DFT results

Ga8In2P5Sb5 (Cm, monoclinic), neutral phosphorus on the indium site (next to 2 P and 2 Sb), cell size N_atoms = 40 | PBEsol | computed electronic gap between occupied and empty levels 0.000 eV
Ga2In2S3Te (P3m1, trigonal), bromine substituting for sulfur (site 1 of 3), 1-in-12 replacement | r2SCAN+D3(BJ) | computed electronic gap between occupied and empty levels 0.000 eV
Ge5Si (P31m, trigonal), indium substituting for silicon, 1-in-6 replacement | LDA | computed electronic gap between occupied and empty levels 0.000 eV
Bi2AlIn (I-42d, tetragonal), germanium substituting for indium, 1-in-8 replacement | PBEsol+D3(BJ) | computed electronic gap between occupied and empty levels 0.000 eV
InAg2NaCl6 (R3, rhombohedral), tin substituting for indium, 1-in-4 replacement | HSE06 | computed electronic gap between occupied and empty levels 0.906 eV | net spin magnetisation per cell 1 μ_B | maximum local spin moment 0.300 μ_B
La3Y2LuO9 (P3m1), N substituting for O (next to 2 La, 1 Lu and 1 Y), 11.1% N | LDA | computed electronic gap between occupied and empty levels 0.115 eV
MoMg3O6 (R3, rhombohedral), gold substituting for magnesium (site 2 of 3), Au doping level: 16.7% | HSE12 | computed electronic gap between occupied and empty levels 1.803 eV | net spin magnetisation per cell 1 μ_B | maximum local spin moment 0.499 μ_B
HfGeO4 (I41/a), Au substituting for Ge, 1 in 4 | PBEsol | computed electronic gap between occupied and empty levels 0.444 eV
InAlS2 (Ima2), Ge substituting for Al, 1 in 8 | PBEsol | computed electronic gap between occupied and empty levels 0.000 eV
AuFeSr2O6 (R-3, rhombohedral), lanthanum substituting for strontium, 1-in-6 replacement | r2SCAN (remark: not the ground state) | computed electronic gap between occupied and empty levels 0.000 eV
MnI4 (P-1, triclinic) | HISS (remark: doubtful: the k-mesh, or the interpolation on it, may be too coarse) | computed electronic gap between occupied and empty levels 0.189 eV
tetragonal tungsten trioxide (P4/nmm, tetragonal), lithium substituting for tungsten, 1-in-8 replacement | r2SCAN | computed electronic gap between occupied and empty levels 0.000 eV
AlGa3In3Sb7 (Cm, monoclinic), neutral indium self-interstitial, cell size N_atoms = 42 | HSE06 | computed electronic gap between occupied and empty levels 0.000 eV
moganite (silica) (C2/c, monoclinic), lithium substituting for silicon (site 2 of 2), 1-in-18 replacement | DD-RSH-CAM | computed electronic gap between occupied and empty levels 4.484 eV | net spin magnetisation per cell 3 μ_B | maximum local spin moment 0.769 μ_B
GaSc3Y2N6 (C2/m, monoclinic), neutral scandium vacancy defect (site 2 of 2), cell size N_atoms = 36 | HSE06 | computed electronic gap between occupied and empty levels 0.000 eV
Ag3PSe4 (P-43n, cubic), neutral phosphorus vacancy defect, cell size N_atoms = 32 | HSE06 (remark: doubtful: the moment doesn't fit the electron count, so bands are partly filled on this k-mesh) | computed electronic gap between occupied and empty levels 0.000 eV | net spin magnetisation per cell 4.25 μ_B | maximum local spin moment 0.496 μ_B